HSE06 predicts that AlSCl in #12 has a calculated band gap of 4.9 eV. r2SCAN gives Sc$_{2}$RuZn$_{3}$ in #194 a permittivity at 633 nm (ε1) of -1.2 and a permittivity at 633 nm (ε2) of 22. r2SCAN predicts that the 151Eu Mössbauer spectrum of Eu$_{3}$Pt$_{7}$B$_{2}$ in #166 has a mean isomer shift against EuF3 of -6.6 mm/s. r2SCAN predicts that PdPtZnGa in #216 has a colour CIELAB (L*) of 78, a colour CIELAB (a*) of 8, a colour CIELAB (b*) of 22 and a colour CIELAB (C*) of 23. r2SCAN gives RaFe$_{2}$S$_{3}$ in #38 an electron density of states mass of 16 m_e, an effective density of conduction states at 300 K of 1.6e+21 per cm³, a distance to the next conduction band of its spin of 0.00 eV, a hole mass of 12 m_e, a hole density of states mass of 11 m_e and an effective density of valence states at 300 K of 8.9e+20 per cm³. HSE06 gives aluminum monoselenide in #12 a calculated band gap of 2.0 eV. r2SCAN predicts that ZnIrNbO$_{6}$ in #102 has a Neel temperature of 53 K, a mean field temperature of 87 K, a Curie Weiss temperature of -107 K, a magnon bandwidth of 29 meV, a fastest magnon speed of 11 km/s and a slowest magnon speed of 6.5 km/s. r2SCAN gives La2Mg4CoIr in Amm2 a mean spins with what they induce (Co) of 1.51 μB. r2SCAN predicts that KFeInH$_{6}$ in #149 has a field gradient Vzz (In) of 25.8 ×10²¹ V/m², a field gradient's asymmetry (In) of 0.00, a quadrupole coupling size (In) of 481 MHz, a highest NQR line (In) of 80.2 MHz, a field gradient Vzz (H) of 1.06 ×10²¹ V/m² and a field gradient's asymmetry (H) of 0.39. r2SCAN gives NaZnF$_{4}$ in #14 a mean Bader basin volume (Na) of 8.3 Å³, a mean Bader basin volume (Zn) of 7.5 Å³ and a mean Bader basin volume (F) of 14.9 Å³. r2SCAN gives MgFe2Rh4Al in P4/mmm a shear modulus of 109 GPa, a Young's modulus of 275 GPa, a Poisson ratio of 0.27, a density of 8.79 g/cm³, a hydrostatic bulk modulus of 195 GPa and a universal anisotropy index of 0.07. r2SCAN+rVV10 predicts that Fr2RbBr3 in P-3m1 has a field gradient Vzz (Fr) of -6.16 ×10²¹ V/m², a field gradient's asymmetry (Fr) of 0.00, a field gradient Vzz (Rb) of 1.59 ×10²¹ V/m², a field gradient's asymmetry (Rb) of 0.00, a quadrupole coupling size (Rb) of 5.12 MHz and a highest NQR line (Rb) of 2.56 MHz. r2SCAN predicts that Li2IrGa in F-43m has a colour CIELAB (L*) of 84, a colour CIELAB (a*) of -2, a colour CIELAB (b*) of 5 and a colour CIELAB (C*) of 5. r2SCAN+rVV10 predicts that SrHgPaCl6 in P-31c has a volume of 36 Å³ per atom. r2SCAN predicts that Ba$_{3}$Cu$_{2}$Zn$_{4}$ in #187 has an energy of formation of -0.1 eV per atom. r2SCAN predicts that Ca$_{2}$RhO$_{4}$ in #142 has a magnetisation of 0.13 T and a spin polarisation at Fermi level of -100 %. r2SCAN+rVV10 gives PbGaBrCl$_{2}$ in #11 a mean Bader basin volume (Pb) of 24.0 Å³, a mean Bader basin volume (Ga) of 30.3 Å³, a mean Bader basin volume (Br) of 38.5 Å³ and a mean Bader basin volume (Cl) of 30.5 Å³. r2SCAN gives Pd$_{9}$Si$_{2}$Sb in #123 an electrons per atom (filled shells, Sb 5p) of 3.0 and a band centre from the Fermi level (filled shells, Sb 5p) of -5.26 eV. r2SCAN predicts that the 237Np Mössbauer spectrum of NiMnNp$_{2}$S$_{5}$ in #36 has a mean isomer shift against NpAl2 of 22 mm/s. r2SCAN+U+rVV10 gives C$_{2}$H$_{14}$F$_{4}$N$_{2}$O$_{2}$V in #2 a mean spins with what they induce (V) of 1 μB. r2SCAN+rVV10 predicts that Na$_{4}$TbY$_{3}$Te$_{8}$ in #166 has a hole mass (in the ab plane) of 0.38 m_e and a hole mass (along c) of 2.4 m_e. r2SCAN gives CuZnAl$_{2}$ in #166 a mean Bader basin volume (Cu) of 18.4 Å³, a mean Bader basin volume (Zn) of 17.3 Å³ and a mean Bader basin volume (Al) of 10.8 Å³. r2SCAN predicts that RaTa$_{2}$O$_{6}$ in #55 has a mean Bader charge (Ra) of 1.70 e, a mean Bader charge (Ta) of 3.02 e and a mean Bader charge (O) of -1.29 e. r2SCAN predicts that MgTa2Ru5B2 in P4/mbm has a quadrupole coupling size (Ta) of 278 MHz, a highest NQR line (Ta) of 54.4 MHz, a field gradient Vzz (B) of 0.29 ×10²¹ V/m², a field gradient's asymmetry (B) of 0.21, a quadrupole coupling size (B) of 0.282 MHz and a highest NQR line (B) of 0.142 MHz. r2SCAN predicts that yavapaiite-type SrGe(PO$_{4}$)$_{2}$ in #12 has a nearest neighbours (P–O) of 1.51 Å, a nearest neighbours (Ge–O) of 1.83 Å and a nearest neighbours (Sr–O) of 2.59 Å. r2SCAN predicts that Ag6NbF12 in R-3 has a magnetisation of 0.039 T and a spin polarisation at Fermi level of -89 %. r2SCAN+rVV10 predicts that C$_{8}$H$_{24}$FeN$_{2}$Se$_{10}$Sn$_{4}$ in #82 has an electrons per atom (filled shells, Sn 5s) of 1.3, a band centre from the valence band top (filled shells, Sn 5s) of -8.95 eV, an electrons per atom (filled shells, Sn 5p) of 1.6, a band centre from the valence band top (filled shells, Sn 5p) of -4.08 eV, an electrons per atom (filled shells, C 2p) of 3.0 and a band centre from the valence band top (filled shells, C 2p) of -7.26 eV. r2SCAN shifted to the HSE06 gap predicts that UVSe$_{3}$ in #62 has a calculated onset above band gap of 0.03 eV, an onset of direct absorption at 10 per μm of 1.39 eV, a direct absorption at 589 nm of 26 per μm and an efficiency of an ideal solar cell 0.5 μm thick by direct absorption of 32.0 %. r2SCAN shifted to the HSE06 gap predicts that Y$_{2}$ZnRhO$_{6}$ in #14 has a refractive index at long wavelengths of 2.65, an electronic permittivity of 7.04, a refractive index at 589 nm of 2.03, a birefringence at long wavelengths of 0.346, a birefringence at 589 nm of 1.545 and an onset of direct absorption at 1 per μm of 1.59 eV. r2SCAN+rVV10 predicts that C$_{12}$H$_{13}$BrO$_{2}$ in #5 has a mean electron mass of 3.30 electron masses. r2SCAN gives Li2MgHfO4 in I-4m2 a mean electron mass of 0.62 electron masses. r2SCAN predicts that MoZn in I4/mmm has a mean interband ε2 from 800 to 2500 nm of 37.